Q: What does HSE06-D3(BJ)//r2SCAN+rVV10 give for the etch step (*Ge)GeHCl2 + HF(g) + H2O(g) → *GeH + GeHCl2F(g) + H2O(g) (HF breaking the last Ge-Ge back bond, with H2O as the proton's relay) on H-terminated Ge(111) (one H per surface Ge atom) (A_cell = 1.25 nm²) (remark: not checked against measurements)?
A: The co-adsorption energy of the two reactant molecules (negative if bound) is -0.80 eV, the overall reaction energy (isolated reactants to isolated products) is 0.52 eV, the E(adsorbed products) − E(separated reactants) is -0.06 eV and the product desorption energy (total for both gas molecules) is 0.59 eV.

Task: estimate the r2SCAN+rVV10 result for the etch step (*Ge)(*Si)SiF2 + HF(g) + H2O(g) → (*Ge)SiF3 + *SiH + H2O(g) (HF breaking the Si-Si back bond, with H2O as the proton's relay; once the site has reacted with 1 HF) on (100) surface of Si₀.₅Ge₀.₅ in the 2×1 reconstruction with one H at each end of every dimer (at the Si whose 2.35 Å bond ruptures, initially bound to F at 1.60 and 1.61 Å, Si at 2.35 Å and Ge at 2.39 Å, lateral cell area 1.22 nm²) (remark: not checked against measurements; one random arrangement of the alloy).
Answer: co-adsorption energy of the two reactant molecules (negative if bound) -0.87 eV, overall reaction energy (isolated reactants to isolated products) -1.31 eV, E(adsorbed products) − E(separated reactants) -1.45 eV and desorption energy of the gas-phase product 0.14 eV

Q: What does RPBE//r2SCAN+rVV10 give for the etch step (*O)SiCl3 + HCl(g) + H2O(g) → *OH + H2O(g) + SiCl4(g) (HCl breaking the last Si-O back bond, with H2O as the proton's relay; once the site has reacted with 2 HCl) on α-cristobalite SiO2(101) with 4.9 single silanols per nm² (1.63 nm² cell) (remark: not checked against measurements; a proton is already shared or passed in the adsorbed state; other bonds change too)?
A: The co-adsorption energy of the two reactant molecules (negative if bound) is -0.31 eV.

Q: What does rev-vdW-DF2//r2SCAN+rVV10 give for the etch step (*N)2SiF2 + HF(g) + NH3(g) → (*N)SiF3 + *NH + NH3(g) (HF breaking the Si-N back bond, with NH3 as the proton's relay; once the site has reacted with 1 HF) on β-Si₃N₄(10-10) passivated by 4.5 NH₂ and 4.5 NH per nm² (1.32 nm² slab cell) (remark: not checked against measurements; a proton is already shared or passed in the adsorbed state)?
A: The co-adsorption energy of both molecules before reaction (negative if bound) is -1.54 eV.

Task: estimate the rev-vdW-DF2//r2SCAN+rVV10 result for the reaction N-AlCl2* + NH3 + NH3 → N-AlCl(NH2)* + NH3·HCl (co-reactant's ligand exchange; following N-H* + AlCl3 → N-AlCl2* + HCl; the grafted Al is bonded to one N and two NH2 of the surface) on AlN(10-10), with one NH2 on each top Al and one H on each top N (0.93 nm² cell) (remark: not checked against measurements).
Answer: co-adsorption energy of both molecules before reaction, negative if bound -0.85 eV